| formula | symmetry | system | method | remark | result |
|---|---|---|---|---|---|
| monoclinic ZrO2 | P21/c | Cl on O's site next to Ta on Zr's site, charge -1, spin 1/2, on the O site with 3 Zr at a mean 2.09 Å, about C1 symmetry, nucleus: Ta with 6 O at 2.09 to 2.32 Å and 1 Cl at 2.39 Å, part of the defect and with the most spin | r²SCAN on HSE06 geometries | this charge is never the stable one | ∫(ρ↑ − ρ↓) dV over the atom's Voronoi cell 0.670 electrons |
| the reaction Mo(CH2CHCH2)Cp(CO)2* → Mo(CH2CHCH)Cp(CO)2* + H* on Mo(110) precovered with 9.1 CO per nm² | - | 1.75 nm² cell | harmonic transition-state theory on rev-vdW-DF2 | this method missed its lab check on clean surfaces' barriers; may be too fast, as any rise to the separated fragments isn't counted | lg(k_fwd/s⁻¹) at 200 °C 9.5; lg(k_fwd/s⁻¹) at 300 °C 10.3; lg(k_fwd/s⁻¹) at 400 °C 10.8 |
| Ni(EtCp)2 adsorbed on Ni/Si-terminated NiSi(111) precovered with 7.8 Ni per nm² | - | 1.54 nm² cell | RPBE//rev-vdW-DF2 | the same calculation in rev-vdW-DF2 missed its lab check on clean surfaces; an adsorbate's ring lies on the surface, and has nearly left its metal; it binds differently on the clean surface | adsorption energy penalty vs. the clean surface (positive = weaker binding) 0.54 eV |
| hydroxylated α-cristobalite SiO2(101) (single silanols, 4.9 OH/nm²) | - | reaction O-GaMe2* + AcOH → O-GaMe(OAc)* + CH4 (co-reactant's ligand exchange; following O-H* + GaMe3 → O-GaMe2* + CH4; the grafted Ga is bonded to one O and one OH of the surface), 1.63 nm² cell | transition-state theory on HSE06-D3(BJ)//r²SCAN+rVV10 with a CCSD(T) cluster correction | r2SCAN+rVV10 missed its lab check on barriers | log10(k/s⁻¹) from the adsorbed state at 300 °C 5.7; log10(k/s⁻¹) from the adsorbed state at 400 °C 6.7 |
| B-O bond cleavage of the anion [B(OH)3-OSiH3]⁻ (model of BSG) by HF (aq) | - | 3 further explicit waters, etchant at 1 mol/L, dissociative path | LC-ωPBE-D3(BJ)/SMD//B3LYP-D4 | this method missed its lab check | ΔG(separated reactants → reactant complex) at 25 °C 2.7 kJ mol⁻¹; Gibbs energy of TS-1 relative to the free reactants, B-O breaks, at 25 °C 25.2 kJ mol⁻¹; ΔG of INT relative to isolated reactants at 25 °C (bond broken, vacated site empty) -20.5 kJ mol⁻¹; Gibbs energy at 25 °C of the second transition state, where the boron–fluorine bond forms, referenced to infinitely separated reactants 16.2 kJ mol⁻¹; Gibbs energy ΔG of the post-reactive complex relative to the reactants at infinite separation (25 °C) -5.2 kJ mol⁻¹ |
| amorphous In-Ga-Zn-O (In:Ga:Zn = 10:1:1) | - | O atom (neighbours In at 2.13 Å (which has 5 O), In at 2.14 Å (5 O), In at 2.29 Å (5 O), In at 2.29 Å (5 O); 2.79 Å from the defect) at an O vacancy (charge +2; the missing O was bonded to 3 In and 1 Zn; nearest metals In at 2.0 Å, Zn at 2.2 Å, In at 2.2 Å, In at 2.9 Å and Zn at 3.1 Å) | r²SCAN ΔSCF | not checked against measurements; a learned potential made the glass; includes a lasting rearrangement of the glass; without the cell's charged background, about 0.2 eV higher per unit of positive charge | O 1s core-level shift (CLS) from the mean O binding energy in the pristine film 0.65 eV |
| vacant oxygen site near the boundary between the Al2O3 overlayer and indium-terminated InP(001) | - | 1.1 Å into the amorphous Al2O3 from interface 1, the upper cation-terminated (001) face of InP against Al2O3, at a site bonded to 2 Al + 1 In | TASK | one site in one model; a lower structure may be missing; the same calculation in HSE06 missed its lab check | energy of the +2/+1 transition level relative to the valence-band edge of InP 0.80 eV |
| water attack on cluster-modeled SiGe (GeH2(SiH3)-SiH3) with Ge-Si bond rupture in aqueous solution | - | 4 further explicit waters, in pure water, an alternative to the lowest path found, direct path with no adduct | PBE0-D3(BJ)/SMD//B3LYP-D4 | this method missed its lab check; rough, as a constrained structure stands in for a saddle; ωB97M-V's barriers for Ge and SiGe are far above those from measured etch rates | ΔG‡(25 °C, largest rise from reactants or any earlier minimum) 198.5 kJ mol⁻¹ |
| the gas-phase abstraction Al(CH3CH(CH3)O)(CH3)2 + CF3 → Al(CH3C(CH3)O)(CH3)2 + CHF3 | - | - | PW6B95-D3(BJ)//ωB97X-D3(BJ) | - | molar reaction enthalpy ΔrH at T = 298 K -59.8 kJ mol⁻¹ |
| (01-12) InF3 surface | - | ligand transfer F* + SiCl4 → Cl* + SiFCl3, which hands Cl to a top In atom (originally bonded to 6 F; already with 1 Cl in place of as many F), 1.17 nm² cell | HSE06-D3(BJ)//r²SCAN+rVV10 | r2SCAN+rVV10 missed its lab check on barriers; a lower path may exist | energy barrier from the adsorbed state 0.70 eV; TS energy relative to separated reactants 0.21 eV |
| Si(100)-(2×1):Br with one Br per dimer Si atom | - | one impact of a neutral 50 eV Ar atom, incident at 75° from the normal, on a line that passes 1.18 Å from Br 2.1 Å above the top and 0.66 Å from Br 2.1 Å above the top, slab at 0 K, depths below the host's highest atom, negative above it | r²SCAN molecular dynamics | one trajectory, not a mean | ΔE_pot at 25.9 fs 0.03 eV; ΔE_pot at 30.1 fs 0.09 eV; ΔE_pot at 63.8 fs 1.35 eV; ΔE_pot at 79.4 fs 8.22 eV; ΔE_pot at 94.7 fs 1.13 eV; ΔE_pot at 129.8 fs 2.29 eV |
| cubic ZnS | - | Ag_{Zn}-Al_{Zn} associate, in its lowest form at each charge | r²SCAN | not checked against measurements | V_rel (q = +1, EF = VBM) 9.0 Å3; ΔV_rel (q = +1, EF = EC) 18.4 Å3; lowest (most negative or least positive) strain derivative of the formation energy among defect orientations, (001) biaxial tension, charge state +1, Fermi level at the valence band maximum -80 meV/%; upper bound over defect orientations of the formation energy change per unit tensile biaxial strain in the (001) plane, charge +1, Fermi level at VBM -14 meV/%; strain derivative of the defect formation energy for uniaxial stress along [110] (tensile strain positive), charge state +1, EF at the VBM, minimum over defect orientations -46 meV/%; maximum strain derivative of the defect formation energy over orientations, uniaxial tension along [110], charge state +1, Fermi level at the VBM 2 meV/% |
| antiferrodistortive SrTiO3 | - | Pd_{Ti} center, net spin 0 μB at charge 0 and 1 μB at charge -1 | DD-r²SCAN | depends on the cell's size; may include a distortion of the host itself; such values missed their lab check | Eem for electron capture at q = 0 (vertical, if radiative) 0.10 eV; vertical absorption energy for exciting an electron from the defect at charge -1 to the conduction band 2.54 eV; vertical emission energy for radiative hole capture at charge state -1 1.21 eV; vertical photoionization energy for hole emission from charge state 0 3.66 eV |
| TiAl3 | I4/mmm | (101) surface, D022 structure, 17.4 Å slab, relaxed in the 1×1 cell, cut between atomic planes 0.87 Å apart, with Al outermost on both sides, on one of the slab's two faces, for the Al atom 0.71 Å below the outermost atom | r²SCAN | r2SCAN probably overstates the clean faces' magnetism | outward relaxation relative to the bulk-terminated position 0.01 Å; in-plane shift Δr∥ from the bulk lattice site 0.11 Å; q_Bader -0.15 e; shortest Al-Al interatomic distance 2.629 Å; magnetic moment on the atom 0.00 Bohr magnetons |
| one aluminum atom adsorbed on a 1T-phase PtS2 monolayer | - | - | PBEsol | the same calculation in r2SCAN+rVV10 missed its lab check on barriers; the adatom is metastable, as it's lower once it enters or rearranges the surface; it may sink or react before it hops | activation energy for adatom hopping along the easiest direction 0.393 eV |
| bare TiN(100) surface | - | ordered monolayer of the alcohol C8H18O (R-OH → RO* + ½ H2, R = octyl), 3.2 molecules per nm², 2 per cell | rev-vdW-DF2 | this kind of calculation missed its lab check; such changes were mostly too negative | work-function modification Δϕ due to the coating 0.32 eV |